At the r²SCAN level, Ag3F (space group P21/m, monoclinic) shows a mean atomic volume of 15.5 A^3/atom. At the r²SCAN level, Ti8TaNb2 (space group C2/m, monoclinic) shows a Ti–Nb nearest-neighbor distance of 2.70 Å, a Ti–Ti nearest-neighbor distance of 2.77 Å and a Ti–Ta nearest-neighbor distance of 2.79 Å.